First-principles data

According to harmonic transition-state theory on r2SCAN+rVV10//rev-vdW-DF2, CH₃CC* → CH₃C* + C* on Ru(101̄1) (remark: the same calculation in rev-vdW-DF2 missed its lab check on barriers) has a log₁₀ of the forward rate constant kf (s⁻¹) at 200 °C of 7.8, a log₁₀ of the forward rate constant kf (s⁻¹) at 300 °C of 8.8, a log₁₀ of the forward rate constant kf (s⁻¹) at 400 °C of 9.5 and a log10 of the backward rate constant in site⁻¹ s⁻¹ at 300 °C and unit coverages of -0.9.
According to harmonic transition-state theory on rev-vdW-DF2, the bond scission of adsorbed SiH₂Br₂ that gives SiHBr₂* and H* on molybdenum (110) (remark: this method missed its lab check on barriers; it probably has a faster way to split; the saddle is mainly another motion than the bond's breaking; further bonds break past the saddle) has a log₁₀ of the forward rate constant kf (s⁻¹) at 200 °C of 12.3, a log₁₀ of the forward rate constant kf (s⁻¹) at 300 °C of 12.4, a log₁₀ of the forward rate constant kf (s⁻¹) at 400 °C of 12.5, a log10 of the backward rate constant in site⁻¹ s⁻¹ at 300 °C and unit coverages of 11.9 and a log10 of the probability of reaction per surface impingement from the gas at 300 °C of 0.0.
At the harmonic transition-state theory on optB88-vdW//rev-vdW-DF2 level, the reaction Rh(Me-amd)(CO)2* + H* → Rh(CO)2* + HMe-amd* on Rh(111) (HMe-amd: N,N'-dimethylacetamidine, Me-amd: N,N'-dimethylacetamidinate) (remark: the same calculation in rev-vdW-DF2 missed its lab check on barriers; DFT didn't follow the whole path) shows a log10 of the forward rate constant in site⁻¹ s⁻¹ at 200 °C and unit coverages of 4.7, a log10 of the forward rate constant in site⁻¹ s⁻¹ at 300 °C and unit coverages of 6.3, a log10 of the forward rate constant in site⁻¹ s⁻¹ at 400 °C and unit coverages of 7.3 and a log10 of the backward rate constant in site⁻¹ s⁻¹ at 300 °C and unit coverages of 8.8.